HSE06 run on rhombohedral Al2NP (space group R3m), -1.5% biaxial strain in the (0001) plane finished: calculated smallest direct gap = 0.184 eV, energy relative to the unstrained cell = 5.914 meV/atom, mean in-plane stress, positive in tension = -4.202 GPa